Calculated properties

[harmonic transition-state theory on r²SCAN+rVV10//rev-vdW-DF2] fragmentation of surface-bound Al(CH3CH(CH2)CH3)(Cp) into the adsorbates Al(Cp) and CH3CH(CH2)CH3 on RhAl(110) terminated by aluminum and rhodium (remark: the same calculation in rev-vdW-DF2 missed its lab check on barriers): log10 of the forward rate coefficient in s⁻¹ at 200 °C = 1.6, log10 of the forward rate coefficient in s⁻¹ at 300 °C = 3.8, log10 of the forward rate coefficient in s⁻¹ at 400 °C = 5.3, log₁₀(k_−1/s⁻¹), reverse step, per site with θ = 1 for each reacting adsorbate, T = 300 °C = 4.1
[harmonic transition-state theory on RPBE//rev-vdW-DF2] dissociation of adsorbed HCOOH into adsorbed HCOO and H on Rh(111): log10 of the forward rate coefficient in s⁻¹ at 200 °C = 9.9, log10 of the forward rate coefficient in s⁻¹ at 300 °C = 10.4, log10 of the forward rate coefficient in s⁻¹ at 400 °C = 10.9, log₁₀(k_−1/s⁻¹), reverse step, per site with θ = 1 for each reacting adsorbate, T = 300 °C = 6.7, log10 of the reaction probability per incident gas molecule at 300 °C = -5.5
[harmonic transition-state theory on optB88-vdW//rev-vdW-DF2] the reaction MoO2(NH2)Cl* → MoO2(NH)Cl* + H* on Mo/N-terminated β-Mo2N(001) (remark: the same calculation in rev-vdW-DF2 missed its lab check on barriers): log10 of the forward rate coefficient in s⁻¹ at 200 °C = -1.7, log10 of the forward rate coefficient in s⁻¹ at 300 °C = 0.9, log10 of the forward rate coefficient in s⁻¹ at 400 °C = 2.8
[harmonic transition-state theory on optB88-vdW//rev-vdW-DF2] dissociation of adsorbed OBO into adsorbed BO and O on Ru(0001) (remark: the same calculation in rev-vdW-DF2 missed its lab check on barriers): log10 of the forward rate coefficient in s⁻¹ at 200 °C = 0.8, log10 of the forward rate coefficient in s⁻¹ at 300 °C = 2.9, log10 of the forward rate coefficient in s⁻¹ at 400 °C = 4.3, log₁₀(k_−1/s⁻¹), reverse step, per site with θ = 1 for each reacting adsorbate, T = 300 °C = 4.0
[harmonic transition-state theory on rev-vdW-DF2] reaction Mo(cyclo[C(CHCH3)CHCHCHCH])(EtCp)* → Mo(EtCp)* + cyclo[C(CHCH3)CHCHCHCH]* on Mo(110) (remark: this method missed its lab check on barriers): log10 of the forward rate coefficient in s⁻¹ at 200 °C = 7.5, log10 of the forward rate coefficient in s⁻¹ at 300 °C = 8.5, log10 of the forward rate coefficient in s⁻¹ at 400 °C = 9.3, log₁₀(k_−1/s⁻¹), reverse step, per site with θ = 1 for each reacting adsorbate, T = 300 °C = 7.2
[harmonic transition-state theory on RPBE//rev-vdW-DF2] the reaction Hf(N(CH3)2)4* → Hf(N(CH3)2)3* + N(CH3)2* on Hf/N-terminated HfN(100) (remark: the program warned about an electronic state): log10 of the forward rate coefficient in s⁻¹ at 200 °C = 7.1, log10 of the forward rate coefficient in s⁻¹ at 300 °C = 8.1, log10 of the forward rate coefficient in s⁻¹ at 400 °C = 8.9, log₁₀(k_−1/s⁻¹), reverse step, per site with θ = 1 for each reacting adsorbate, T = 300 °C = -0.9, log10 of the reaction probability per incident gas molecule at 300 °C = -14.6
[harmonic transition-state theory on r²SCAN+rVV10//rev-vdW-DF2] the reaction SiHCl* → SiCl* + H* on Si-terminated TiSi(210) (axes b < c < a) (remark: the same calculation in rev-vdW-DF2 missed its lab check on barriers): log10 of the forward rate coefficient in s⁻¹ at 200 °C = 6.6, log10 of the forward rate coefficient in s⁻¹ at 300 °C = 7.8, log10 of the forward rate coefficient in s⁻¹ at 400 °C = 8.7, log₁₀(k_−1/s⁻¹), reverse step, per site with θ = 1 for each reacting adsorbate, T = 300 °C = 10.0
[harmonic transition-state theory on RPBE//rev-vdW-DF2] splitting of chemisorbed SiBrCl2 into adsorbed SiCl2 and a bromine adatom on Si-terminated MoSi2(112) with the tetragonal structure: log10 of the forward rate coefficient in s⁻¹ at 200 °C = 6.8, log10 of the forward rate coefficient in s⁻¹ at 300 °C = 7.8, log10 of the forward rate coefficient in s⁻¹ at 400 °C = 8.5, log₁₀(k_−1/s⁻¹), reverse step, per site with θ = 1 for each reacting adsorbate, T = 300 °C = 5.9
[harmonic transition-state theory on optB88-vdW//rev-vdW-DF2] elementary step CoH(PF3)* + * → Co(PF3)* + H* on CoSi2(111) with Si termination (remark: the same calculation in rev-vdW-DF2 missed its lab check on barriers): log10 of the forward rate coefficient in s⁻¹ at 200 °C = 11.9, log10 of the forward rate coefficient in s⁻¹ at 300 °C = 12.2, log10 of the forward rate coefficient in s⁻¹ at 400 °C = 12.4, log₁₀(k_−1/s⁻¹), reverse step, per site with θ = 1 for each reacting adsorbate, T = 300 °C = 10.5
[harmonic transition-state theory on RPBE//rev-vdW-DF2] dissociation of adsorbed cyclo[CH(SiI2)CHCHCHCH] into adsorbed Cp and SiI2 on the Si-terminated C49-TiSi2(021) surface (lattice parameters a < c < b): log10 of the forward rate coefficient in s⁻¹ at 200 °C = 8.3, log10 of the forward rate coefficient in s⁻¹ at 300 °C = 9.5, log10 of the forward rate coefficient in s⁻¹ at 400 °C = 10.4
[harmonic transition-state theory on optB88-vdW//rev-vdW-DF2] the reaction CH2CHCH2* → CH2CCH2* + H* on Ir(111) (remark: the same calculation in rev-vdW-DF2 missed its lab check on barriers): log10 of the forward rate coefficient in s⁻¹ at 200 °C = 8.5, log10 of the forward rate coefficient in s⁻¹ at 300 °C = 9.2, log10 of the forward rate coefficient in s⁻¹ at 400 °C = 9.7, log₁₀(k_−1/s⁻¹), reverse step, per site with θ = 1 for each reacting adsorbate, T = 300 °C = 8.6
[harmonic transition-state theory on r²SCAN+rVV10//rev-vdW-DF2] reaction Ni(tmeda)Cl2* + SiI3* → Ni(tmeda)Cl* + SiClI3* on Ni/Si-terminated NiSi(111), tmeda: tetramethylethylenediamine (remark: the same calculation in rev-vdW-DF2 missed its lab check on barriers; the path may rise further; only an estimate, as no saddle converged): log10 of the forward rate constant in s⁻¹ at 200 °C, per site at unit coverages = 4.1, log10 of the forward rate constant in s⁻¹ at 300 °C, per site at unit coverages = 5.5, log10 of the forward rate constant in s⁻¹ at 400 °C, per site at unit coverages = 6.4, log₁₀(k_−1/s⁻¹), reverse step, per site with θ = 1 for each reacting adsorbate, T = 300 °C = 6.2
[harmonic transition-state theory on r²SCAN+rVV10//rev-vdW-DF2] the reaction CN* → C* + N* on Al-terminated γ-TiAl(110) (remark: the same calculation in rev-vdW-DF2 missed its lab check on barriers; the slab's lower magnetic state isn't used): log10 of the forward rate coefficient in s⁻¹ at 200 °C = 3.6, log10 of the forward rate coefficient in s⁻¹ at 300 °C = 5.3, log10 of the forward rate coefficient in s⁻¹ at 400 °C = 6.4, log₁₀(k_−1/s⁻¹), reverse step, per site with θ = 1 for each reacting adsorbate, T = 300 °C = -8.4
[harmonic transition-state theory on rev-vdW-DF2] reaction of adsorbed Ti(NH)Br2 to give adsorbed Ti(HBr)NBr on a slab of TiN(100) terminated by N/Ti (remark: this method missed its lab check on barriers): log10 of the forward rate coefficient in s⁻¹ at 200 °C = -16.8, log10 of the forward rate coefficient in s⁻¹ at 300 °C = -11.5, log10 of the forward rate coefficient in s⁻¹ at 400 °C = -7.8, log10(k_−1/s⁻¹), reverse step, T = 300 °C = 11.8
[harmonic transition-state theory on RPBE//rev-vdW-DF2] dissociation step Co(CH2CHCH2)(CO)(ad) → Co(CO)(ad) + CH2CHCH2(ad) on Co/Si-terminated CoSi(100) precovered with 12.8 × 10¹⁴ Si atoms/cm², A = 1.17 nm² (remark: the surface itself rearranges; the layer rearranges into a higher form than its reference, and a lower one may exist): log10 of the forward rate coefficient in s⁻¹ at 200 °C = 2.7, log10 of the forward rate coefficient in s⁻¹ at 300 °C = 4.6, log10 of the forward rate coefficient in s⁻¹ at 400 °C = 6.0, log₁₀(k_−1/s⁻¹), reverse step, per site with θ = 1 for each reacting adsorbate, T = 300 °C = 1.3
[harmonic transition-state theory on RPBE//rev-vdW-DF2] reaction iPr-amd* → CH3CH(CH2)NC(CH3)NCH(CH3)CH3* + H* on Co(0001), iPr-amd: N,N'-diisopropylacetamidinate: log10 of the forward rate coefficient in s⁻¹ at 200 °C = -0.2, log10 of the forward rate coefficient in s⁻¹ at 300 °C = 1.9, log10 of the forward rate coefficient in s⁻¹ at 400 °C = 3.4, log₁₀(k_−1/s⁻¹), reverse step, per site with θ = 1 for each reacting adsorbate, T = 300 °C = 4.7
[harmonic transition-state theory on optB88-vdW//rev-vdW-DF2] elementary step CH3CCH* → CH2CCH* + H* on the Ru/Si-terminated (110) surface of RuSi in the CsCl structure type (remark: the same calculation in rev-vdW-DF2 missed its lab check on barriers): log10 of the forward rate coefficient in s⁻¹ at 200 °C = 5.6, log10 of the forward rate coefficient in s⁻¹ at 300 °C = 6.8, log10 of the forward rate coefficient in s⁻¹ at 400 °C = 7.6, log₁₀(k_−1/s⁻¹), reverse step, per site with θ = 1 for each reacting adsorbate, T = 300 °C = 10.0, log10 of the reaction probability per incident gas molecule at 300 °C = 0.0
[harmonic transition-state theory on optB88-vdW//rev-vdW-DF2] elementary step AlHI2* + * → AlHI* + I* on Al3Ti(110) with Al termination (remark: the same calculation in rev-vdW-DF2 missed its lab check on barriers): log10 of the forward rate coefficient in s⁻¹ at 200 °C = 9.9, log10 of the forward rate coefficient in s⁻¹ at 300 °C = 10.3, log10 of the forward rate coefficient in s⁻¹ at 400 °C = 10.6, log₁₀(k_−1/s⁻¹), reverse step, per site with θ = 1 for each reacting adsorbate, T = 300 °C = 12.2, log10 of the reaction probability per incident gas molecule at 300 °C = 0.0
[harmonic transition-state theory on rev-vdW-DF2] reaction W((CH3)3CN)(N(CH3)2)* → W((CH3)3CN)* + N(CH3)2* on Si-terminated tetragonal WSi2(112) (remark: this method missed its lab check on barriers): log10 of the forward rate coefficient in s⁻¹ at 200 °C = 8.0, log10 of the forward rate coefficient in s⁻¹ at 300 °C = 9.0, log10 of the forward rate coefficient in s⁻¹ at 400 °C = 9.7, log₁₀(k_−1/s⁻¹), reverse step, per site with θ = 1 for each reacting adsorbate, T = 300 °C = 7.4
[harmonic transition-state theory on optB88-vdW//rev-vdW-DF2] the reaction CH2CHCH2O* → CH2CHCHO* + H* on Cu(111) (remark: the same calculation in rev-vdW-DF2 missed its lab check on barriers): log10 of the forward rate coefficient in s⁻¹ at 200 °C = 4.2, log10 of the forward rate coefficient in s⁻¹ at 300 °C = 5.8, log10 of the forward rate coefficient in s⁻¹ at 400 °C = 6.9, log₁₀(k_−1/s⁻¹), reverse step, per site with θ = 1 for each reacting adsorbate, T = 300 °C = 7.0
[harmonic transition-state theory on rev-vdW-DF2] elementary step CH3C* + * → CH2C* + H* on TaSi2(10-12) with Si termination (remark: this method missed its lab check on barriers): log10 of the forward rate coefficient in s⁻¹ at 200 °C = 5.4, log10 of the forward rate coefficient in s⁻¹ at 300 °C = 6.7, log10 of the forward rate coefficient in s⁻¹ at 400 °C = 7.7, log₁₀(k_−1/s⁻¹), reverse step, per site with θ = 1 for each reacting adsorbate, T = 300 °C = 7.0
[harmonic transition-state theory on r²SCAN+rVV10//rev-vdW-DF2] CH3C* → CH3* + C* on Si-terminated IrSi(011) (b < a < c setting) (remark: the same calculation in rev-vdW-DF2 missed its lab check on barriers): log10 of the forward rate coefficient in s⁻¹ at 200 °C = -8.8, log10 of the forward rate coefficient in s⁻¹ at 300 °C = -5.0, log10 of the forward rate coefficient in s⁻¹ at 400 °C = -2.3, log₁₀(k_−1/s⁻¹), reverse step, per site with θ = 1 for each reacting adsorbate, T = 300 °C = -3.4
[harmonic transition-state theory on RPBE//rev-vdW-DF2] elementary step SiF3I* + * → SiF2I* + F* on Mo3Si(110) with Si termination (remark: DFT didn't follow the whole path; the reactant is unbound in this method, so this means little): log10 of the forward rate coefficient in s⁻¹ at 200 °C = 1.9, log10 of the forward rate coefficient in s⁻¹ at 300 °C = 3.7, log10 of the forward rate coefficient in s⁻¹ at 400 °C = 4.9
[harmonic transition-state theory on optB88-vdW//rev-vdW-DF2] the reaction Al(N(CH3)2)2(EtCp)* → Al(N(CH3)2)(EtCp)* + N(CH3)2* on Al/Ni-terminated NiAl(110) (remark: the same calculation in rev-vdW-DF2 missed its lab check on barriers): log10 of the forward rate coefficient in s⁻¹ at 200 °C = 6.6, log10 of the forward rate coefficient in s⁻¹ at 300 °C = 7.8, log10 of the forward rate coefficient in s⁻¹ at 400 °C = 8.6, log₁₀(k_−1/s⁻¹), reverse step, per site with θ = 1 for each reacting adsorbate, T = 300 °C = 7.9, log10 of the reaction probability per incident gas molecule at 300 °C = 0.0